With r²SCAN+rVV10, we obtain for yttrium-doped HfO2 in the polar Pca2_1 phase, Y on 12.5% of cation sites with compensating V_O on 3.12% of O sites ((111) film, biaxial strain ε = -2%, one Hf28Y4O62 quasirandom cell, lowest-lying unconstrained +P to −P path found, 32 f.u.) (remark: not checked against measurements) a ΔE_sw (switching barrier) of 54.7 meV per formula unit.